Simulation summary

formula, space group, case, method, remark, result
Mg on Ga's site with added H near the interface of Si3N4 on the polar faces of GaN, -, "3.2 Å inside GaN from interface 1, Si₃N₄/GaN on the (0001) Ga face", HSE06, one site in one model; its depth differs with its charge, net magnetic moment (spin only) in charge state 0 0.00 Bohr magnetons
clean AlAs(001) c(4×4)β, -, "reaction AsH3(g) → AsH2* + H* (dissociative adsorption) at the two atoms of one dimer (bare As and bare As), dimer in the middle of its block, 1.28 nm² surface cell", rev-vdW-DF2//r²SCAN+rVV10, r2SCAN+rVV10 missed its lab check on barriers, activation energy Ea measured from the adsorbed state 1.53 eV; relative energy of the TS (separated reactants = 0) 1.29 eV; effective barrier (largest climb from any state to a later one along the reaction path) 1.53 eV
titanium monosilicide(100) surface, "Pnma, orthorhombic", "FeB-type, b < c < a setting, slab thickness 19.5 Å, 1×1 cell relaxation, interplanar spacing at the cut 0.96 Å, Ti on both outer faces, Ti atom lying 1.94 Å under the outermost atom", r2SCAN, r2SCAN probably overstates the clean faces' magnetism, z − z_bulk (z along the outward surface normal) 0.00 Å; magnitude of the lateral shift from the unrelaxed bulk position 0.03 Å; QTAIM atomic charge 1.18 e; d_min(Ti-Si) 2.573 Å
α-Al2O3, R-3c, "C on O's site next to Si on Al's site, charge 0, spin 1/2, about C1 symmetry", DD-PBE0 on HSE06 geometries, -, total spin-up minus spin-down population of the Al atoms 0.08 electrons; total spin-up minus spin-down population of the C atoms 0.74 electrons; total spin-up minus spin-down population of the O atoms 0.16 electrons; total spin-up minus spin-down population of the Si atoms 0.01 electrons
amorphous HfO₂/amorphous SiO₂ heterostructure, -, "interstitial H (charge +1; 1.3 Å into the amorphous HfO2 from the interface; nearest its centre are H at 0.0 Å, O at 1.0 Å and O at 2.4 Å) in a stack", PBEsol on HSE06 geometries, atoms' shifts narrowly missed their lab check; one small model of the interface; includes a wider rearrangement of the stack, "defect-induced initial-state O 1s core-level shift for one atom 1.0 Å from the defect center 1.05 eV; defect-induced initial-state O 1s core-level shift for one atom 2.4 Å from the defect center 0.41 eV; defect-induced initial-state O 1s core-level shift for one atom 2.6 Å from the defect center 0.34 eV; initial-state Hf 4f BE shift due to the defect for the atom with the lower of 2 distinct values 2.7 Å from its center 0.16 eV; defect-induced initial-state Hf 4f binding-energy shift for one atom 2.7 Å from the defect center (higher-valued of 2 site types at that distance) 0.27 eV; mean defect-induced chemical shift of the oxygen 1s binding energy (initial state, 2 atoms, lower-valued of 2 environments at 3.1 Å from the defect centre) -0.15 eV"
monoclinic HfO2, P21/c, "Ba on Hf's site next to F on O's site, on the O site with 3 Hf neighbours at a mean 2.08 Å, net spin 0 μB at charge +1 and 1 μB at charge 0", HSE06, one charge is never the lowest (negative U); such energies were too low in their lab check, "Eem for electron capture at q = +1 (vertical, if radiative) 0.24 eV"
reaction Co(acac)2* → Co(CH3C(O)CHC(CH2)O)(acac)* + H* on Co/Si-terminated CoSi(100) precovered with 5.1 CH3 per nm², -, "1.56 nm² cell, acac: acetylacetonate", harmonic transition-state theory on r²SCAN+rVV10//rev-vdW-DF2, "the same calculation in rev-vdW-DF2 missed its lab check on clean surfaces' barriers; the energy of spin polarization is rev-vdW-DF2's; the slab's lower magnetic state isn't used; may be too fast, as any rise to the separated fragments isn't counted; may be off by tenths of an eV, from the treatment of spin; may be bound too weakly, as this method favours another spin", log10 k_fwd (s⁻¹) at 200 °C 2.4; log10 k_fwd (s⁻¹) at 300 °C 3.8; log10 k_fwd (s⁻¹) at 400 °C 4.7
interstitial H near the interface of amorphous SiO2 on β-Ga2O3(010), -, "3.4 Å into the amorphous SiO2 from interface 1, bonded to 1 O at charge +1, bonded to 1 Si at charge -1", HSE06, one site in one model; shallow levels aren't counted; its depth differs with its charge, stable charge across the gap of β-Ga2O3 1 e
the reaction TaBr* → Ta* + Br* on Al-terminated Al3Ta(110) precovered with 2.9 I per nm², -, 1.4 nm² cell, harmonic transition-state theory on rev-vdW-DF2, this method missed its lab check on clean surfaces' barriers; an adsorbed state may be short-lived, "log10 k_fwd (s⁻¹) at 200 °C 8.6; log10 k_fwd (s⁻¹) at 300 °C 9.3; log10 k_fwd (s⁻¹) at 400 °C 9.8; 300 °C reverse rate constant per site at unit coverages, log10(k/s⁻¹) 10.3"
antipolar orthorhombic (Pbca) Hf0.5Zr0.5O2 with Sr on 3.12% of the cation sites and compensating vacancies on 1.56% of the O sites, -, "clamped to the polar phase's (001) plane at +1% biaxial strain, in its own lowest orientation, one quasi-random Zr16Hf15SrO63 cell", LDA, not checked against measurements, energy above the polar Pca2_1 film -19.8 meV per formula unit
anatase (titania), -, "(N_O + F_O) complex, charge +1, spin 1/2, about Cs symmetry, nucleus: O with 3 Ti at 1.92 to 2.00 Å, 3.05 Å from the atom with the most spin, mean of 2 alike", r²SCAN on HSE06 geometries, this charge is never the stable one; in a test radical the isotropic part was over 25% off the all-electron value, ¹⁷O hyperfine coupling (Axx + Ayy + Azz)/3 -3.57 MHz; ¹⁷O dipolar hyperfine coupling T (A∥ = a_iso + 2T) -2.53 MHz
hydroxylated rutile SnO₂(110) with 4.7 terminal OH and 4.7 bridging OH per nm², -, "reaction O-H* + O-SnBr3* → (O)2SnBr2* + HBr (later ligand exchange; following O-H* + SnBr4 → O-SnBr3* + HBr; the grafted Sn is bonded to one O and one OH of the surface), surface cell area 1.29 nm²", rev-vdW-DF2//r²SCAN+rVV10, not checked against measurements; sensitive to the slab's thickness, "net reaction energy to the desorbed, separated products 1.24 eV; reaction energy to the adsorbed products, before desorption 0.99 eV; desorption energy of the gaseous product 0.25 eV"